Crystal & Theory & Remark & Reaction enthalpy at 298 K [kJ/mol] \\
\hline
the gas-phase reaction Pt(MeCp)(CH3)3 → Pt(MeCp)(CH3) + C2H6 & ωB97M-V//PBE0-D3(BJ) & not checked against measurements; a ground state's spin is unsure & 94.6 \\